When the Al2GeMgO6 (001) surface (C2/c) (10.0 Å thick film) is calculated with DFT-PBEsol, the E_vac − E_CBM is 4.36 eV.
When a sheet of LiScI4 (C2/m) (2 layers) is calculated with TM, the E_vac − E_CBM is 4.50 eV.
We ran DFT-PBEsol on the AlAuS2 (010) surface (P2/c) (7.1 Å thick film) and found that its E_vac − E_CBM is 3.89 eV.
When the (100) surface of CaTiN2 (Pmmn) (5.4 Å film) is calculated with DFT (LDA), the E_vac − E_CBM is 2.39 eV.
When a neutral O vacancy (site 5 of 6) in a sheet of HBiSe2O6 (30-atom cell) is calculated with DFT-r2SCAN (remark: doubtful), the E_vac − E_CBM is 2.47 eV.
When the F6OSn4 (010) surface (P2_12_12_1) (10.7 Å thick film) is calculated with TASK, the E_vac − E_CBM is 1.14 eV.
We ran MS2 on the (001) surface of YScN2 (I41/amd) (9.3 Å film) and found that its E_vac − E_CBM is 2.85 eV.
We ran DFT (LDA) on the BaCaTe4 (100) surface (P4/nbm) (13.8 Å thick film) and found that its E_vac − E_CBM is 3.68 eV.
We ran DFT-PBEsol on the Ga2PSb (110) surface (I-42d) (8.2 Å thick film) and found that its E_vac − E_CBM is 4.10 eV.
When the (010) surface of Ba2Si (Pnma) (13.2 Å film) is calculated with DFT-r2SCAN, the E_vac − E_CBM is 1.98 eV.
We ran LAK on the (100) surface of MgZrTiO5 (C2/m) (10.0 Å film) and found that its E_vac − E_CBM is 4.32 eV.
When the Li3NbO4 (100) surface (I4/mmm) (6.1 Å thick film) is calculated with HISS+SOC, the E_vac − E_CBM is 3.72 eV.
We ran SCAN on a 2D form of Ge2SeTe (Pmc2_1) (1 monolayer) (remark: doubtful) and found that its E_vac − E_CBM is 3.42 eV.
When the (010) surface of Li2Ba2ZrS5 (C2/m) (4.0 Å film) is calculated with r2SCAN+rVV10, the E_vac − E_CBM is 2.71 eV.
We ran HISS on a sheet of CrS2 (R3m) (3 layers) (remark: doubtful) and found that its E_vac − E_CBM is 5.44 eV.
We ran LAK on the Cl2FrI (10-10) surface (R-3m) (10.9 Å thick film) and found that its E_vac − E_CBM is 3.36 eV.
We ran DFT-r2SCAN on the CdO3Zn2 (110) surface (I4/mmm) (4.5 Å thick film) and found that its E_vac − E_CBM is 4.24 eV.
When the orthorhombic-I HfO2 (010) surface (Pbca) (5.0 Å thick film) is calculated with DFT-PBEsol, the E_vac − E_CBM is 3.39 eV. Experimentally, HfO2 (phase not stated) has an electron affinity of 2.5 eV.
We ran HISS+SOC on the KSe3Tl (110) surface (Cmc2_1) (18.0 Å thick film) and found that its E_vac − E_CBM is 3.73 eV.
When the (100) surface of MgBeSn2As4 (I-4) (8.7 Å film) is calculated with r2SCAN+D3(BJ), the E_vac − E_CBM is 3.89 eV.
We ran DFT-HSE06 on the Ag2KO4V (100) surface (I-42m) (14.5 Å thick film) and found that its E_vac − E_CBM is 3.49 eV.
When the Al2AsP (100) surface (Pmn2_1) (5.9 Å thick film) is calculated with MS1, the E_vac − E_CBM is 4.30 eV.
When Al substituting for Mn in a sheet of CaMnCl4 (1 in 6) is calculated with DFT-HSE06, the E_vac − E_CBM is 2.85 eV.
When the BCo (110) surface (Pnma) (6.5 Å thick film) is calculated with DFT-r2SCAN, the E_vac − E_CBM is 5.15 eV.